First-principles data

compound	space group	method	result
N3 W1 Y1	C2/c, No. 15	r2SCAN meta-GGA	elastic constant C11 117 GPa; elastic constant C12 42.7 GPa; elastic constant C13 67.3 GPa; elastic constant C22 94.0 GPa; elastic constant C23 44.5 GPa; elastic constant C33 263 GPa
Dy5 P12 Ru19	P-62m, No. 189	r2SCAN meta-GGA	elastic constant C11 346 GPa; elastic constant C12 198 GPa; elastic constant C13 155 GPa; elastic constant C33 324 GPa; elastic constant C44 123 GPa
Cr1 O5 P1	Cc, No. 9	r2SCAN+U	elastic constant C46 -11.9 GPa
Ba5 N5 Nb1	Pbcm, No. 57	r2SCAN meta-GGA	elastic constant C11 108 GPa; elastic constant C12 43.2 GPa; elastic constant C13 51.4 GPa; elastic constant C22 105 GPa; elastic constant C23 49.4 GPa; elastic constant C33 95.1 GPa
Sr2Au2SbAs	P-6m2	r2SCAN+rVV10	elastic constant C11 144 GPa; elastic constant C12 67.5 GPa; elastic constant C13 25.9 GPa; elastic constant C33 74.4 GPa; elastic constant C44 27.9 GPa
Au1 Sc2 Sn1	P21/m, No. 11	r2SCAN meta-GGA	elastic constant C44 68.6 GPa; elastic constant C55 26.1 GPa; elastic constant C66 57.7 GPa; elastic constant C15 10.0 GPa; elastic constant C25 -5.4 GPa; elastic constant C35 9.0 GPa
O6 Os1 Yb2 Zn1	C2/m, No. 12	r2SCAN meta-GGA	elastic constant C46 6.6 GPa
Al11 Ni1 Y1	C2/m, No. 12	r2SCAN meta-GGA	elastic constant C11 155 GPa; elastic constant C12 63.9 GPa; elastic constant C13 70.7 GPa; elastic constant C22 165 GPa; elastic constant C23 80.1 GPa; elastic constant C33 109 GPa
N1 Ti1 V1	P4/nmm, No. 129	r2SCAN meta-GGA	elastic constant C11 408 GPa; elastic constant C12 165 GPa; elastic constant C13 146 GPa; elastic constant C33 444 GPa; elastic constant C44 136 GPa; elastic constant C66 162 GPa
Ir4 Sc4 Y3	Immm, No. 71	r2SCAN meta-GGA	elastic constant C44 27.4 GPa; elastic constant C55 36.7 GPa; elastic constant C66 49.0 GPa
Ca2 Nb1 Ni1 O6	P21/m, No. 11	r2SCAN+U	elastic constant C44 94.7 GPa; elastic constant C55 28.5 GPa; elastic constant C66 83.3 GPa; elastic constant C15 1.0 GPa; elastic constant C25 -8.9 GPa; elastic constant C35 16.4 GPa
Al1 N2 Si1 Ti4	P-6m2, No. 187	r2SCAN meta-GGA	elastic constant C11 322 GPa; elastic constant C12 83.0 GPa; elastic constant C13 115 GPa; elastic constant C33 337 GPa; elastic constant C44 149 GPa
Ba2 C2 I1	P-1, No. 2	r2SCAN+rVV10	elastic constant C44 16.9 GPa; elastic constant C55 22.8 GPa; elastic constant C66 20.6 GPa; elastic constant C14 6.3 GPa; elastic constant C15 -3.1 GPa; elastic constant C16 -3.0 GPa
F6 Li2 Pd1	P42/mnm, No. 136	r2SCAN meta-GGA	elastic constant C11 76.6 GPa; elastic constant C12 57.0 GPa; elastic constant C13 32.4 GPa; elastic constant C33 112 GPa; elastic constant C44 32.4 GPa; elastic constant C66 44.5 GPa
Au2 Fe1 Pd8	C2/m, No. 12	r2SCAN meta-GGA	elastic constant C44 80.1 GPa; elastic constant C55 38.7 GPa; elastic constant C66 78.6 GPa; elastic constant C15 -19.8 GPa; elastic constant C25 2.2 GPa; elastic constant C35 18.1 GPa
ZnB2O4	C2/c	r2SCAN meta-GGA	elastic constant C11 328 GPa; elastic constant C12 104 GPa; elastic constant C13 98.6 GPa; elastic constant C22 171 GPa; elastic constant C23 110 GPa; elastic constant C33 408 GPa